Calculated properties

When Rb2NaSc(BO3)2 in P-3m1 is calculated with r2SCAN, on the structure from HSE06, of the electrons alone, at long wavelengths, the refractive index from the r2SCAN meta-GGA is 1.734 and the r2SCAN birefringence is 0.123. When TlBiS2 (thallium bismuth sulfide) in R3m is calculated with r2SCAN+rVV10, the heat of formation is -0.49 eV atom⁻¹. When NaTlBi2 in P4/mmm is calculated with r2SCAN+rVV10, the heat of formation is -0.19 eV atom⁻¹. We ran r²SCAN on Pb2GaF7 in Fm-3m and found that its volume is 14.7 Å³ per atom.